Computed values

With LAK on r2SCAN geometries, we obtain for an O atom (bonded to 1 In, 1 Ga and 2 Zn at 1.96 to 2.19 Å) in InGaZnO4 (amorphous, low density, 5.24 g/cm³) (defect-free, quenched sample 6) (remark: such values missed their lab check; a learned potential made the glass) a ¹⁷O quadrupolar coupling constant C_Q of -1.69 MHz.